r2SCAN gives Si on Al's site in Al in Fm-3m a μ(Si) of 0 μ_B, a defect relaxation volume of -2.4 Å3 and a d_min(Si-Al) of 2.81 Å.